adsorbate-free W(110), surface W atom (bonded to 10 W, and to C and O of the adsorbate; 0.1 Å above the adsorbate-free surface's top heavy atom) beside intact adsorbed acetone, areal coverage of 0.88 per square nanometer by r2SCAN ΔSCF on r2SCAN+rVV10 geometries (remark: its lab check passed, but had no case like this) => tungsten 4f7/2 electron binding energy below the Fermi level after calibration against a single experimental peak 31.32 eV, XPS chemical shift of W 4f7/2 from the substrate component -0.07 eV, W 4f7/2 CLS in the initial-state approximation, relative to the substrate peak 0.07 eV, core-hole screening contribution to the W 4f7/2 BE shift relative to the substrate signal -0.14 eV